β-Ga$_{2}$O$_{3}$, carbon at an interstitial site, under the most favourable growth conditions for the dopant, Δμ_C = 0 eV relative to the elemental phase / r2SCAN with HSE06 band edges (remark: a lower state may be missing; an unsure finite-size correction; not checked against measurements) / E$_{f}$(q = +4, E$_{F}$ = E$_{VBM}$) -5.48 eV / formation energy ΔE$_{f}$ with the Fermi level at the center of the bandgap 2.91 eV
(101) surface of α-cristobalite SiO$_{2}$ with 4.9 Q³ silanols per nm², reaction O-H* + SiH3(NSi2H6) → O-SiH2(NSi2H6)* + H2 (first ligand exchange), 1.63 nm² supercell / RPBE//r2SCAN+rVV10 (remark: r2SCAN+rVV10 missed its lab check on barriers; includes a rearrangement after desorption) / overall E$_{a}$ (max. rise from any state to a later state, incl. desorption) 1.88 eV
amorphous In-Ga-Zn oxide (In:Ga:Zn = 5:1:6), O atom (bonded to 2 In and 2 Zn at 1.90 to 2.25 Å), defect-free, quenched sample 4 / r2SCAN with semicore states (remark: such values missed their lab check; a learned potential made the glass) / NQCC C_Q for ¹⁷O -2.56 MHz
gaseous norbornadiene, name: bicyclo[2.2.1]hepta-2,5-diene / r2SCAN-D4//ωB97X-D3(BJ) (remark: this method's mean absolute error is over its lab check's limit) / first vertical ionization energy 8.30 eV
In-Ga-Zn oxide (amorphous, 1:4:1 metal atomic ratio), Ga atom (bonded to 4 O; 3.53 Å from the defect) at an O vacancy holding two H (charge 0; as two H on metals; the missing O was bonded to 3 Ga; nearest metals Ga at 1.8 Å, Ga at 2.0 Å, Ga at 2.4 Å, Ga at 2.8 Å and Zn at 3.2 Å) / LAK on r2SCAN geometries (remark: such values missed their lab check; a learned potential made the glass) / nuclear quadrupole coupling constant C_Q of ⁷¹Ga 24.1 MHz
reaction Me-amd* → CH3CNCH3* + CH3N* on Ru/Si-terminated CsCl-type RuSi(110), Me-amd: N,N'-dimethylacetamidinate / rev-vdW-DF2 (remark: not checked against measurements) / ΔE$_{rxn}$ (species adsorbed separately) -0.03 eV
amorphous In-Zn-O with In:Zn = 5:1, O atom (bonded to 1 In and 2 Zn; 2.82 Å from the defect) at interstitial H (charge -1; as H on metal; nearest metals In at 1.9 Å, In at 2.3 Å, Zn at 2.6 Å, Zn at 2.9 Å and In at 3.2 Å) / r2SCAN meta-GGA (remark: such values missed their lab check; a learned potential made the glass; usually not the lowest form at this charge) / NQCC C_Q for ¹⁷O 3.40 MHz / η (EFG) 0.84
InGaZnO4 (P2/m), Zn on In's site, Ga and Zn ordered in rows, charge +1, spin 1, on the In site with 6 O at a mean 2.19 Å, about Cs symmetry, nucleus: Ga with 5 O at 1.87 to 2.16 Å, 3.92 Å from the atom with the most spin / PBEsol on HSE06 geometries (remark: the isotropic part lacks core polarization) / isotropic hf interaction constant a of ⁶⁹Ga -6.64 MHz / dipolar hyperfine coupling T(⁶⁹Ga) (A∥ = A$_{iso}$ + 2T) -0.12 MHz
periodic anatase TiO$_{2}$/GeO$_{2}$ (001) heterostructure, period: 1 + 1 cation planes, stress: zero, space group: I$\bar{4}$m2 / r2SCAN+rVV10 (remark: not checked against measurements) / ECN of Ti 5.9 / maximum titanium offset with respect to its site in the ideal structure 0.00 angstrom / maximum oxygen offset with respect to its site in the ideal structure 0.11 angstrom
the gas-phase dissociative electron attachment e⁻ + Zr(CH2SiMe3)Cl3 → ZrCl3⁻ + CH2SiMe3 / B2GP-PLYP-D3(BJ)//ωB97X-D3(BJ) (remark: not checked against measurements; a ground state's spin is unsure; spin-contaminated) / 0 K thermochemical threshold energy 1.96 eV
freestanding HfO$_{2}$ membrane with (011) faces and 3 cation layers, derived from the monoclinic P21/c polymorph, bare surfaces / r2SCAN+rVV10 (remark: not checked against measurements) / mean d(M–O_2c) on the higher-E$_{vac}$ face 1.98 angstrom / average Bader charge of O bonded to 2 cations at the surface with the higher vacuum level -1.24 e / mean d(M–O_3c) on the higher-E$_{vac}$ face 2.11 angstrom / average Bader charge of O bonded to 3 cations at the surface with the higher vacuum level -1.32 e
gaseous Se(OH)(OEt), name: ethoxo(hydroxo)selenium / ωB97M-V without VV10//ωB97X-D3(BJ) / total dipole moment 0.50 D